Calculated properties

Task: estimate the r2SCAN ΔSCF on r2SCAN+rVV10 geometries result for a surface Zr atom (bonded to 6 O, and to Co of the adsorbate; 1.1 Å below the adsorbate-free surface's top heavy atom) beside intact adsorbed CoCp(CO)2 on bare monoclinic ZrO2(-111) (coverage 0.75 per nm²) (remark: its lab check passed, but had no case like this; its calibration, in a metal, may not carry over; less sure, as electrons probably drifted into a level that the hole pulls down; less sure for a transition metal in a compound).
Answer: Zr 3d5/2 core-level binding energy (CLBE, from the surface's pre-adsorption vacuum level, aligned to one measured peak) 186.69 eV

Task: estimate the PBEsol on HSE06 geometries result for calcium on the gallium site complexed with calcium on the gallium site in GaN (charge -1, spin 1/2, about Cs symmetry, nucleus: Ca with 5 N at 2.20 to 2.93 Å, part of the defect, 2.29 Å from the atom with the most spin) (remark: the isotropic part lacks core polarization).
Answer: A<sub>iso</sub>(⁴³Ca) 4.25 MHz and anisotropic ⁴³Ca hyperfine constant b (A∥ = a + 2b) -1.09 MHz

Q: What does HSE06 on r2SCAN geometries give for heavily oxygen-doped 4H-SiC (P6_3mc) with 1.56% silicon-site substitution (7.6×10²⁰ cm⁻³) (neutral periodic dopants at a hexagonal site (4 C neighbours), undoped r2SCAN lattice, m site symmetry, no spin-orbit) (remark: not checked against measurements; another form is close in energy, and other methods may prefer it; one dopant per cell can't show mixed charge states)?
A: The number of free carriers per dopant atom in the host bands is 0.00.

Q: What does r2SCAN + transition-state theory with a kT/h prefactor give for a Si₂Ge≡Ge• centre near the SiO<sub>2</sub>/relaxed Si<sub>0.25</sub>Ge<sub>0.75</sub>(001) interface (0.9 Å into the Si0.25Ge0.75 from interface 1, total charge 0, reaction: Ge-H → H in one of that atom's back bonds) (remark: one path at one site in one model; the same calculation in HSE06 missed its lab check)?
A: The log10(k<sub>f</sub>/s⁻¹) with zero-point energy correction at 125 °C is -6.4 and the log10(k<sub>f</sub>/s⁻¹) with zero-point energy correction at 400 °C is 1.7.

Q: What does r²SCAN give for the 48 In atoms in a-In-Ga-O (cation ratio In:Ga = 2:1) (defect-free, melt-quenched sample 3) (remark: not checked against measurements; a learned potential made the glass)?
A: The site-averaged In 1s binding energy shift ΔE<sub>B</sub> neglecting final-state effects for the 17 atoms with a first coordination shell of 5 O, relative to the overall In average is 0.09 eV and the site-averaged In 1s binding energy shift ΔE<sub>B</sub> neglecting final-state effects for the 30 atoms with a first coordination shell of 6 O, relative to the overall In average is -0.05 eV.

Task: estimate the PBEsol on HSE06 geometries result for tungsten on the hafnium site complexed with carbon on the oxygen site in HfZrO<sub>4</sub> (#7) (polar orthorhombic phase, Hf and Zr in alternate (001) planes, charge -1, spin 1/2, on the O site with 1 Hf and 2 Zr at a mean 2.11 Å, about C1 symmetry, nucleus: Zr with 7 O at 2.04 to 2.24 Å, 3.41 Å from the atom with the most spin) (remark: hardly checked against measurements for such a metal; the isotropic part is numerically unsure by about 3 MHz; the isotropic part lacks core polarization).
Answer: ⁹¹Zr isotropic hyperfine coupling constant -17.1 MHz

Q: What does HISS give for substitutional nitrogen (N_O) near the interface in an amorphous SiO<sub>2</sub>-on-InGaZnO<sub>4</sub> stack, both layers amorphous (1.3 Å into the a-InGaZnO<sub>4</sub> from interface 1) (remark: one site in one model; shallow levels aren't counted; includes a wider rearrangement of the stack; a more oxidized form may be more stable)?
A: The thermodynamically stable charge state with E<sub>F</sub> at the valence band maximum of amorphous InGaZnO<sub>4</sub> is 5 e and the stable defect charge for the Fermi level at the bottom of the conduction band of amorphous InGaZnO<sub>4</sub> is -1 e.

Q: What does PBEsol ΔSCF on r2SCAN+rVV10 geometries give for a surface Al atom (bonded to 3 N; 1.8 Å below the adsorbate-free surface's top heavy atom) beside intact adsorbed EtSH on (0001) surface of AlN with three fluorine atoms for every four outermost aluminum atoms (adsorbed at an areal density of 1.00/nm²) (remark: its lab check passed, but had no case like this; the slab has an unscreened polarization field; the slab's own field lowers the top's lines by roughly 0.55 eV against the substrate's; a bond of the surface opens)?
A: The Al 2p3/2 binding energy shift relative to the substrate peak is 0.69 eV.

Q: What does rev-vdW-DF2 on r2SCAN+rVV10 geometries give for the reaction La-O + HBr → La-Br + H-O of one molecule with one La-O bond in amorphous La2O3 (at one 2.48 Å bond picked as typical, with the attacked La bonded to 7 O, and the leaving O to 4 La at angles of 93°, 98° and 103° to the bond) (remark: the same calculation in r2SCAN+rVV10 missed its lab check on reaction energies; a learned potential made the glass; other bonds change too; the search is unsure in glasses with a metal; the molecule falls apart with no barrier; the attacked bond doesn't fully break; includes a lasting rearrangement of the glass)?
A: The overall reaction energy from the free gas molecule and guest-free glass to the product (negative if downhill) is -0.85 eV.

Task: estimate the HSE06 result for palladium on the germanium site in argutite (GeO<sub>2</sub>) (charge -1, spin 1/2, about C2h symmetry, nucleus: Pd with 6 O at 1.97 to 2.08 Å, part of the defect and with the most spin).
Answer: spin density integrated over the atom's Voronoi cell 0.664 electrons, p-projected spin magnetization within the atom's PAW sphere -0.003 electrons and d contribution to the site's PAW-sphere spin magnetisation 0.670 electrons

Q: What does ωB97M-V/SMD//B3LYP-D4 with no outer waters give for [WO<sub>3</sub>(C<sub>2</sub>H<sub>4</sub>NO<sub>2</sub>)<sub>2</sub>]²⁻ dissolved in water (distorted octahedral, singlet, ligand bound by 2 amine N and 1 carboxyl O; ligand, in any protonation state: glycinate)?
A: The E(HOMO) is -9.655 eV, the E<sub>LUMO</sub> (possibly a diffuse state) is 0.990 eV, the ΔE<sub>solv</sub> (continuum model) is -821.9 kJ mol⁻¹ and the dipole moment relative to the centre of mass is 5.70 D.

Q: What does optB88-vdW//rev-vdW-DF2 give for the reaction WO2Cl2(g) + 8/3 BH3(g) → W(s) + 2/3 BCl3(g) + 2 BH2OH(g) + H2(g) (remark: this method missed its lab check, putting depositions too far uphill)?
A: The electronic contribution to the reaction energy is -3.36 eV, the reaction Gibbs energy at 200 °C with all gaseous species at partial pressures of 1 bar is -3.03 eV, the reaction Gibbs energy at 300 °C with all gaseous species at partial pressures of 1 bar is -3.00 eV and the reaction Gibbs energy at 400 °C with all gaseous species at partial pressures of 1 bar is -2.97 eV.

Task: estimate the r2SCAN+rVV10 result for RuCp2 adsorbed on bare NiO(100) (coverage 0.73 per nm², intact) (remark: no Hubbard U).
Answer: adsorbate charge state from Bader charge analysis (net charge, electron gain negative) 0.04 e, vacuum level shift ΔE<sub>vac</sub> due to adsorption -0.44 eV and adsorbate magnetic moment, Hirshfeld spin analysis, magnitude 0.01 μB

Q: What does PBEsol give for Si diffusion along the Σ19 (331)[1-10] symmetric tilt grain boundary in fcc Al (remark: the same calculation in r2SCAN missed its lab check)?
A: The activation energy for diffusion along [1-10] (including any defect formation energy) is 0.34 eV, the activation energy for diffusion along [11-6] (including any defect formation energy) is 1.02 eV, the activation energy difference relative to bulk diffusion, along the easiest direction is -0.94 eV and the activation energy in the easiest direction minus the bulk value, plus the segregation energy is -1.18 eV.

Q: What does r²SCAN give for iridium on the platinum sublattice at the γ<sub>us</sub> configuration for (111) slip by 1/6[11-2] in Pt (#225) (remark: not checked against measurements)?
A: The segregation energy at the site closest to the fault plane (negative = bound) is 0.042 eV, the minimum segregation energy among sites near the fault, negative if attractive is -0.021 eV and the Δγ per 1% of sites (dilute random solution estimate) is 0.5 mJ/m².

Q: What does HSE06 ΔSCF on r2SCAN geometries give for a Ga atom (with a share of the trapped electrons; neighbours O at 1.90, 1.90 and 1.92 Å; nearest metal Ga at 2.46 Å; 3.9 Å from the defect) at an O vacancy holding one H (charge -1; as H on metal; the missing O was bonded to 2 Ga and 1 Zn; nearest metals Ga at 1.6 Å, Zn at 1.8 Å, Ga at 3.1 Å, Zn at 3.4 Å and Ga at 3.5 Å) in a-Ga-Zn-O (cation ratio Ga:Zn = 2:1) (remark: not checked against measurements; a learned potential made the glass; metals trap two of the electrons; without the cell's charged background, about 0.2 eV higher per unit of positive charge)?
A: The Ga 2p binding energy relative to the average for gallium in the defect-free film is -0.64 eV.

Task: estimate the optB88-vdW//rev-vdW-DF2 result for the elementary step H<sub>2</sub>O* → OH* + H* on PF<sub>3</sub>-covered Ru(0001) with 2.9 preadsorbed PF<sub>3</sub> per nm² (A = 1.02 nm²) (remark: the same calculation in rev-vdW-DF2 missed its lab check on clean surfaces' barriers; any barrier to entering the layer is left out).
Answer: saddle-point energy with respect to the gaseous reactant 0.21 eV

Task: estimate the r2SCAN+rVV10 result for Ba<sub>4</sub>Zr<sub>3</sub>O<sub>10</sub> (Ruddlesden-Popper) ((001) film, ε<sub>∥</sub> = -2% (biaxial), Cmce) (remark: not checked against measurements; the Ruddlesden-Popper cell can't hold tilts that may lower it).
Answer: E(strained) − E(stress-free) 197.7 meV per formula unit and mean in-plane stress (positive for tension) -5.7 GPa

Task: estimate the PBE0-D3(BJ)/SMD//B3LYP-D4 result for the aqueous oxidation of the Si-P bond of SiH2(OH)-PH2 (a cluster model of phosphorus-doped silicon) by H2O2 with HCl (multi-step oxidation pathway, 3 extra explicit waters, 1 mol L⁻¹ pre-associated etchant) (remark: this method missed its lab check).
Answer: ΔG of the reactant complex vs. separated reactants (25 °C) 13.2 kJ mol⁻¹, free energy of TS1 with respect to the isolated reactants at 25 °C (Si–O formation with 2 H transfers) 56.8 kJ mol⁻¹, G<sub>rel</sub> of the intermediate (adduct, 25 °C, separated reactants as reference) 45.1 kJ mol⁻¹, G<sub>rel</sub> of TS2 (P–O formation, Si–P and O–O scission, H-transfer, 25 °C, zero at isolated reactants) 82.2 kJ mol⁻¹ and G<sub>rel</sub> of the product complex (25 °C, reference: infinitely separated reactants) -399.3 kJ mol⁻¹

Task: estimate the DD-PBE0 on HSE06 geometries result for zinc on the gallium site complexed with fluorine on the oxygen site in monoclinic Ga<sub>2</sub>O<sub>3</sub> (charge +1, spin 1/2, on the Ga site with 4 O at a mean 1.84 Å and the O site with 3 Ga at a mean 1.91 Å, about C1 symmetry, nucleus: Ga with 6 O at 1.92 to 2.07 Å, 2.03 Å from the atom with the most spin) (remark: the isotropic part lacks core polarization).
Answer: isotropic hf interaction constant a of ⁶⁹Ga -45.7 MHz and Ga-69 dipolar hyperfine constant A<sub>dip</sub> (A∥ = A<sub>iso</sub> + 2A_dip) -0.12 MHz

Q: What does r2SCAN with half a core hole give for an O atom (neighbours Zn at 1.97 Å (which has 4 O), Zn at 1.97 Å (4 O), Ga at 2.00 Å (5 O), Zn at 2.08 Å (4 O); 2.56 Å from the defect) at an O vacancy (charge +2; the missing O was bonded to 4 Zn; nearest metals Zn at 1.9 Å, Zn at 2.2 Å, Zn at 2.4 Å, Zn at 2.7 Å and Zn at 2.9 Å) in amorphous In-Ga-Zn oxide (In:Ga:Zn = 1:1:2) (remark: such values missed their lab check; a learned potential made the glass)?
A: The O K-edge XAS onset shift vs. the same atom in the defect-free structure is -0.24 eV and the O K-edge absorption centroid shift relative to the same atom without the defect is -0.15 eV.

Task: estimate the r2SCAN ΔSCF result for a single vacancy complexed with a substitutional gallium impurity in Ge (at the measured lattice, charge -3, atom: Ga with 3 Ge at 2.42 to 2.43 Å, part of the defect) (remark: such values missed their lab check, which had only other elements; one k-point can split like atoms by about 0.3 eV).
Answer: initial-state component of the Ga 2p XPS chemical shift, referenced to gallium substituting for germanium in the -1 charge state 0.26 eV

Task: estimate the B3LYP-D4/C-PCM result for the first transition state in the aqueous oxidation of the Si-Si bond of SiF3-SiH3 (a cluster model of silicon) by peracetic acid with HF (3 further explicit waters, etchant at 1 mol/L, its parts already together, multistep oxidation; at this point: Si-O forms and 3 H transfers).
Answer: Si–Si(leaving group) distance 2.336 angstrom, magnitude of the imaginary vibrational frequency 380 cm⁻¹, r(Si–O, forming) 2.119 angstrom and angle between the forming bond and the leaving-group bond 85 °

Q: What does RPBE//r2SCAN+rVV10 give for initially clean TiN(100) after adsorption of 8.4 I atoms per nm² (cell area 0.71 nm²)?
A: The work function (WF) is 4.79 eV and the Δφ vs. the unmodified surface is 2.15 eV.

Task: estimate the HSE06 on r2SCAN geometries result for an In atom (neighbours O at 2.07, 2.13, 2.13, 2.14 and 2.20 Å; nearest metal In at 3.21 Å; 2.72 Å from the defect) at an O vacancy with one H 2.6 Å away (charge 0; as H on metal; the missing O was bonded to 4 In; the metals nearest to the vacant site are In at 2.1 Å, In at 2.2 Å, In at 2.6 Å, In at 2.7 Å and Ga at 3.6 Å) in low-density amorphous InGaZnO<sub>4</sub> (5.53 g/cm³) (remark: a learned potential made the glass; this form is never the stable one in HSE06).
Answer: s-orbital spin population in the atom's PAW sphere -0.001 electrons, p-projected spin density integrated over the atomic PAW sphere -0.001 electrons and net spin of d character in the atom's projector augmented-wave sphere 0.000 electrons

Task: estimate the CCSD(T)//ωB97X-D3(BJ) result for the gas-phase dissociative electron attachment e⁻ + SiMe2(OEt)2 → SiMe(OEt)2⁻ + CH3 (remark: not checked against measurements).
Answer: thermochemical threshold at 0 K 2.86 eV

Task: estimate the r²SCAN result for the oxygen vacancy complexed with lanthanum on the aluminum site in sapphire (Al<sub>2</sub>O<sub>3</sub>) (total spin moment of 1 μB in the +1 charge state and 0 μB in the 0 charge state) (remark: such values missed their lab check).
Answer: emission bandwidth at 0 K for electron capture by a center of charge +1 0.68 eV and PL FWHM (0 K, hole capture, initial charge 0) 0.70 eV

Task: estimate the RPBE on r2SCAN geometries result for vacancy-assisted ruthenium migration in RhAl (#221) (from substitutional Ru on the Al sublattice plus an Al vacancy, the most stable pair having Ru on an Rh site) (remark: not checked against measurements; an upper bound; activation energies built on it missed their lab check).
Answer: activation energy for migration in three dimensions 2.24 eV and highest saddle-point energy for solute jumps, relative to the most stable solute–vacancy pair 1.94 eV

Task: estimate the HSE06-D3(BJ)//r2SCAN+rVV10 result for the etch step CH3F(g) → CH3 (on 1 As) + F (on 1 Ga) (CH3F breaking its C-F bond) on unpassivated GaAs(110) surface (in-plane cell area of 1.35 nm²) (remark: not checked against measurements).
Answer: energy of adsorption before reaction (negative = favourable) -0.39 eV and reaction energy ΔE<sub>r</sub> (product relative to isolated reactants) -1.48 eV

Q: What does PBE0-D3(BJ)//ωB97X-D3(BJ) give for an oxidative-addition intermediate for Ru(CH<sub>2</sub>CHCH<sub>2</sub>)<sub>2</sub>(g) + SiH<sub>2</sub>Cl<sub>2</sub>(g) → Ru(CH<sub>2</sub>CHCH<sub>2</sub>)<sub>2</sub>(SiH<sub>2</sub>Cl)Cl(g) (spin multiplicity 1, containing both the breaking and the forming bonds) (remark: not checked against measurements)?
A: The ΔH(298 K) relative to separated reactants is -150.0 kJ mol⁻¹.

Task: estimate the r²SCAN result for an O atom (bonded to 1 In and 2 Ga at 1.84 to 2.15 Å) in a-In-Ga-O (cation ratio In:Ga = 1:5) (defect-free, melt-quenched sample 6) (remark: such values missed their lab check; a learned potential made the glass).
Answer: ¹⁷O quadrupole coupling constant (C_Q) 5.74 MHz and quadrupole asymmetry parameter η 0.48

Task: estimate the r²SCAN result for a Zn atom (bonded to 3 O; to 4 O without the defect; 2.50 Å from the defect) at interstitial H (charge -1; as a hydroxyl; nearest metals Zn at 2.2 Å, Zn at 2.3 Å, Zn at 2.3 Å, Zn at 2.4 Å and Zn at 2.5 Å) in a-Ga-Zn-O (cation ratio Ga:Zn = 1:5) (remark: such values missed their lab check; a learned potential made the glass; it may ionize in a larger cell; metals trap two of the electrons, and in HSE06 such forms are almost never as stable as charge +1).
Answer: ⁶⁷Zn C_Q -18.0 MHz and quadrupole asymmetry parameter η 0.44